Calculated properties

## Ag3 Ru1 Sc4 (space group P4/mmm)
PBEsol results
density of states within about 0.4 eV of the Fermi level: 0.803 states/eV per atom